PBE gives AlGa(100) in Aem2 (9.1 Å thin film) a work function of 4.1 eV.